Simulation summary

According to hybrid DFT (HSE06), Sb on B's site beside a vacancy of N in free-standing monolayer h-BN (remark: such sites, shapes and spins missed their lab check) has a M_tot (spin only, q = -1) of 0.0 Bohr magnetons, a d_min(Sb–B) in charge state -1 of 2.23 Å and a Bader net charge on antimony in charge state -1 of 0.92 e. According to HSE06+D3(BJ), an S vacancy near the interface of amorphous Al₂O₃ on single-layer MoS₂ (1.5 Å into the monolayer MoS2 from interface 2, at a site bonded to 3 Mo) (remark: one site in one model; a broken-symmetry spin state) has a net spin polarization N↑ − N↓ in charge state -1 of 1 Bohr magnetons, a d_min(Mo–Mo) across the vacancy, q = -1 of 3.09 Å and a peak single-atom spin from Hirshfeld population analysis, on Mo, in the -1 charge state of 0.65 Bohr magnetons. According to hybrid DFT (HSE06), a vacant N site near the interface of SiO₂ on both polar faces of GaN (3.9 Å into the GaN from interface 1, the Ga face, (0001), of GaN against SiO2, at a site bonded to 4 Ga) (remark: one site in one model) has a net spin polarization N↑ − N↓ in charge state 0 of 1 Bohr magnetons, a d_min(Ga–Ga) across the vacancy, q = 0 of 2.89 Å and a peak single-atom spin from Hirshfeld population analysis, on Ga, in the 0 charge state of 0.19 Bohr magnetons. According to hybrid DFT (HSE06), isolated Pt adatom on an unsupported 1T-HfS₂ monolayer (remark: such sites, shapes and spins missed their lab check) has a M_tot (spin only, q = -1) of 1 Bohr magnetons, a d_min(Pt–S) in charge state -1 of 2.34 Å, an out-of-plane height of Pt above the monolayer's outer atomic plane in the -1 charge state of 0.50 Å, a Bader net charge on platinum in charge state -1 of -0.29 e, a M_tot (spin only, q = -2) of 0.0 Bohr magnetons and a d_min(Pt–S) in charge state -2 of 2.35 Å. At the hybrid DFT (HSE06) level, Rh_W in free-standing monolayer 2H-WS₂ (remark: such sites, shapes and spins missed their lab check) shows a M_tot (spin only, q = +2) of 1 Bohr magnetons, a d_min(Rh–S) in charge state +2 of 2.34 Å, a Bader net charge on rhodium in charge state +2 of 0.35 e, a M_tot (spin only, q = +1) of 0.0 Bohr magnetons, a d_min(Rh–S) in charge state +1 of 2.29 Å and a Bader net charge on rhodium in charge state +1 of 0.30 e. At the hybrid DFT (HSE06) level, a near-interface Si dangling bond with three N back-bonds at Si₃N₄ on both polar faces of Al₀.₂₅Ga₀.₇₅N (5.1 Å into the amorphous Si3N4 from interface 2, the N face, (000-1), of Al0.25Ga0.75N against Si3N4) (remark: one site in one model) shows a net spin polarization N↑ − N↓ in charge state +1 of 0.00 Bohr magnetons, a d(Si–N), shortest bond of the Si atom, q = +1 of 1.634 Å and an IAO partial charge on Si (charge state +1) of 1.49 e. At the hybrid DFT (HSE06) level, Ir_Mo in free-standing monolayer 2H-MoTe₂ (remark: may be a broken-symmetry spin state; such sites, shapes and spins missed their lab check) shows a M_tot (spin only, q = 0) of 1 Bohr magnetons and a M_tot (spin only, q = -1) of 2 Bohr magnetons. According to hybrid DFT (HSE06), interstitial O atom in the vicinity of the a-HfO₂/a-InGaZnO₄ interface (3.9 Å into the amorphous HfO2 from interface 1, bonded to 3 Hf + 1 O at charge +2, bonded to 3 Hf at charge -2) (remark: one site in one model) has a net spin polarization N↑ − N↓ in charge state +2 of 0.00 Bohr magnetons, a nearest-neighbor distance of the O atom, to O, charge state +2 of 1.401 Å and an IAO partial charge on O (charge state +2) of -0.41 e. At the hybrid DFT (HSE06) level, In-site W complexed with added H near the boundary between amorphous Al₂O₃ and the (001) face of bixbyite In₂O₃ (0.9 Å into the bixbyite In2O3 from interface 1) (remark: one site in one model) shows a net spin polarization N↑ − N↓ in charge state 0 of 2 Bohr magnetons and a peak single-atom spin from Hirshfeld population analysis, on W, in the 0 charge state of 1.56 Bohr magnetons. At the hybrid DFT (HSE06) level, an O dangling bond (backed by one Si) near the interface of SiO2 on Si(110) (5.8 Å into the amorphous SiO2 from interface 1) (remark: one site in one model) shows a net spin polarization N↑ − N↓ in charge state -1 of 0.00 Bohr magnetons, a d(O–Si), shortest bond of the O atom, q = -1 of 1.585 Å and an IAO partial charge on O (charge state -1) of -0.94 e. At the DFT (r2SCAN) level, a-SiOₓ with x = 1.5 and one extra Ga atom (charge 0, mean over cells' lowest sites) (remark: the glass is a bond-switching model) shows a net spin magnetization of 1 Bohr magnetons. According to hybrid DFT (HSE06), C at the P site of monolayer black phosphorus (free-standing) (remark: such sites, shapes and spins missed their lab check) has a M_tot (spin only, q = +1) of 0.0 Bohr magnetons, a d_min(C–P) in charge state +1 of 1.76 Å, a Bader net charge on carbon in charge state +1 of -1.92 e, a M_tot (spin only, q = 0) of 1 Bohr magnetons, a d_min(C–P) in charge state 0 of 1.78 Å and a Bader net charge on carbon in charge state 0 of -1.89 e. At the hybrid DFT (HSE06) level, oxygen vacancy (V_O) close to the interface between amorphous Al₂O₃ and amorphous SiO₂ (3.0 Å into the amorphous SiO2 from interface 2, at a site bonded to 2 Si) (remark: one site in one model) shows a net spin polarization N↑ − N↓ in charge state 0 of 0.00 Bohr magnetons and a d_min(Si–Si) across the vacancy, q = 0 of 2.50 Å. According to hybrid DFT (HSE06), Si on Se's site in free-standing monolayer 1T-PtSe2 (remark: such sites, shapes and spins missed their lab check) has a M_tot (spin only, q = -1) of 1 Bohr magnetons, a d_min(Si–Pt) in charge state -1 of 2.35 Å and a Bader net charge on silicon in charge state -1 of 1.48 e. According to r²SCAN+rVV10, one Kr atom on free-standing monolayer h-BN with a triangular nine-atom hole (six B and three N) whose 9 rim atoms each carry one H (in its physisorption well) has a total magnetic moment μ_tot (spin contribution) of 0.00 Bohr magnetons. According to hybrid DFT (HSE06), a near-interface V_N in a pseudomorphic Al₀.₂₅Ga₀.₇₅N/GaN(0001) heterostructure (4.2 Å into the GaN from interface 1, the Ga face, (0001), of GaN against Al0.25Ga0.75N, at a site bonded to 4 Ga) (remark: one site in one model) has a net spin polarization N↑ − N↓ in charge state +2 of 1 Bohr magnetons, a d_min(Ga–Ga) across the vacancy, q = +2 of 3.51 Å and a peak single-atom spin from Hirshfeld population analysis, on Ga, in the +2 charge state of 0.15 Bohr magnetons. According to hybrid DFT (HSE06), a Si vacancy near the interface of SiO2 on the polar faces of 4H-SiC (0.7 Å into the 4H-SiC from interface 1, the Si face, (0001), of 4H-SiC against SiO2, at a site bonded to 3 C + 1 O) (remark: one site in one model; the defect moves or rebonds away from this site) has a net spin polarization N↑ − N↓ in charge state +1 of 1 Bohr magnetons, a d_min(C–C) across the vacancy, q = +1 of 1.55 Å and a peak single-atom spin from Hirshfeld population analysis, on C, in the +1 charge state of 0.55 Bohr magnetons. According to hybrid DFT (HSE06), Ta_W in free-standing monolayer 2H-WSe₂ (remark: such sites, shapes and spins missed their lab check) has a M_tot (spin only, q = +1) of 0.0 Bohr magnetons, a d_min(Ta–Se) in charge state +1 of 2.54 Å, a Bader net charge on tantalum in charge state +1 of 1.66 e, a M_tot (spin only, q = 0) of 1 Bohr magnetons, a d_min(Ta–Se) in charge state 0 of 2.54 Å and a Bader net charge on tantalum in charge state 0 of 1.66 e. At the hybrid DFT (HSE06) level, oxygen vacancy (V_O) close to the interface between amorphous SiO₂ and amorphous InGaZnO₄ (3.0 Å into the amorphous SiO2 from interface 2, at a site bonded to 2 Si) (remark: one site in one model) shows a net spin polarization N↑ − N↓ in charge state +1 of 1 Bohr magnetons, a d_min(Si–Si) across the vacancy, q = +1 of 4.57 Å and a peak single-atom spin from Hirshfeld population analysis, on Si, in the +1 charge state of 0.64 Bohr magnetons. According to hybrid DFT (HSE06), a vacancy of Mo beside O on S's site in free-standing monolayer 2H-MoS2 (remark: the spin is unsure; such sites, shapes and spins missed their lab check) has a M_tot (spin only, q = +1) of 3 Bohr magnetons. According to hybrid DFT (HSE06), Cl on Te's site in free-standing monolayer GaTe (remark: such sites, shapes and spins missed their lab check) has a M_tot (spin only, q = -1) of 0.0 Bohr magnetons, a d_min(Cl–Ga) in charge state -1 of 2.26 Å and a Bader net charge on chlorine in charge state -1 of -0.68 e. According to hybrid DFT (HSE06), C on S's site in free-standing monolayer WSSe (Janus 2H) (remark: such sites, shapes and spins missed their lab check) has a M_tot (spin only, q = +1) of 1 Bohr magnetons, a d_min(C–W) in charge state +1 of 1.98 Å, a Bader net charge on carbon in charge state +1 of -1.05 e, a M_tot (spin only, q = 0) of 0.0 Bohr magnetons, a d_min(C–W) in charge state 0 of 2.02 Å and a Bader net charge on carbon in charge state 0 of -1.05 e. According to r²SCAN+rVV10, one He atom on free-standing pristine graphene (at the transition state for passing through) has a total magnetic moment μ_tot (spin contribution) of 0.00 Bohr magnetons. According to hybrid DFT (HSE06), an N vacancy near the SiO₂/Si₃N₄ interface (3.1 Å into the amorphous Si3N4 from interface 1, at a site bonded to 3 Si) (remark: one site in one model) has a net spin polarization N↑ − N↓ in charge state +2 of 1 Bohr magnetons, a d_min(Si–Si) across the vacancy, q = +2 of 3.92 Å and a peak single-atom spin from Hirshfeld population analysis, on Si, in the +2 charge state of 0.57 Bohr magnetons.